DFT-r2SCAN predicts that Ba2RbGeO4F (#140) has a crystal density of 5.38 g/cm³, an energy above the convex hull of competing phases of 12 meV per atom and a cohesive energy per atom of 5.04 eV/atom.
DFT-r2SCAN gives the CoSrSiH (1 0 1) surface (#129) (NSP calculation) a surface energy per unit area of 1.05 J/m².
r2SCAN+rVV10 gives the (001) surface of CaY4BiSe4 (I4/m) a surface energy per unit area of 0.58 J/m².
r2SCAN+rVV10 predicts that the (10-13) surface of MoB2S4 (P-6m2) (remark: may be polar) has a surface energy per unit area of 1.22 J/m².